Computed values

When Ga on the Zr site in m-zirconium(IV) oxide (charge 0, spin 1/2, about C1 symmetry, nucleus: Zr with 7 O at 2.05 to 2.29 Å, 2.29 Å from the atom with the most spin) is calculated with DD-PBE0 on HSE06 geometries (remark: a lower, rearranged state exists), the quadrupolar coupling constant of ⁹¹Zr is -35.1 MHz and the net spin within the atom's Voronoi cell is -0.012 electrons.